According to r2SCAN, NiZn<sub>3</sub> intermetallic [I4/mmm, tetragonal] has a volume of 13 Å³ per atom.